At the HSE06 level, tetragonal RbLi2VO4 (I-42m, #121) (same cell size and shape as KLi2VO4) shows a calculated lowest direct bandgap of 5.482 eV.
At the r2SCAN+D3(BJ) level, monoclinic HfTiSe4 (P2/m, #10) shows a volume per atom of 23.6 Å³/atom.
According to GW (G₀W₀@r2SCAN), SrGeTeO6 (P312) has a calculated band-gap energy of 6.03 eV.
At the r2SCAN level, cubic Rb6OTe2 (Fm-3m, #225) shows a total (electronic + ionic) dielectric constant of 8.7.
At the r2SCAN level, rhombohedral MgCd3S2Se2 (R3m, #160) (under 3 GPa pressure) shows an a of 4.136 Å, a c of 40.74 Å, a mass per unit volume of 4.818 g cm⁻³, a mean NN distance of 2.521 Å, a shortest bond length from S to its first coordination sphere of 2.473 Å and a longest S bond length in the first coordination shell of 2.521 Å.
According to SevenNet-l3i5 (machine-learned potential), tetragonal HfTiNbZn (P4mm, #99) has a C44 of 41.60 GPa and a Hill-averaged Poisson ratio of 0.391.
According to PBEsol, monoclinic BeMgCd2Te3Se (Cm, #8) has a K0 of 46 GPa.
At the r2SCAN level, monoclinic YScAl2N4 (C2/m, #12) (+1.2% isotropic strain within the (010) plane) (remark: doubtful: two programs disagree under PBEsol) shows a longest N bond length in the first coordination shell of 2.518 Å.
At the HSE06 level, B2 nickel monoaluminide ([001], [110] shear strain component = +2.25%) (remark: without LO-TO splitting) shows a highest phonon wavenumber at q = 0 (without LO–TO splitting) of 307 cm⁻¹.
At the WC level, tetragonal Cu3Te2 (P4mm, #99) shows an average DOS within approximately ±0.2 eV of the Fermi level of 0.409 states/eV per atom.
At the HSE06 level, NbZrCN (R3m) (remark: without LO-TO splitting) shows a highest phonon wavenumber at q = 0 (without LO–TO splitting) of 640 cm⁻¹.
At the HSE06 level, tetragonal NbPd2Al (P4/mmm, #123) (under 4 GPa pressure) shows an average DOS within approximately ±0.2 eV of the Fermi level of 0.476 states/eV per atom and an average Fermi velocity of 5.682 10⁵ m/s.
According to MACE-MPA-0 (machine-learned potential), rhombohedral Ga3AlPAs3 (R3m, #160) (under 6 GPa pressure) has a volume per atom of 21.3 Å³/atom.
According to HLE17, tetragonal Li2MgTiSe4 (I-4, #82) (remark: doubtful) has a hole effective mass mh* harmonically averaged over directions of 1.673 mₑ.
According to PET-OMat-S (machine-learned potential), NbZr4Zn3 (P4/mmm) has a C44 of 57.01 GPa, a Hill-averaged Poisson ratio of 0.359, a longitudinal wave velocity of the polycrystalline aggregate of 4.598 km/s, a transverse elastic wave velocity in the polycrystal of 2.159 km/s and a Debye temperature from elastic wave velocities of 270.2 K.
At the PBEsol level, rhombohedral Cd2HgZn2S5 (R3m, #160) (remark: doubtful) shows a total (electronic + ionic) dielectric constant of 11.3.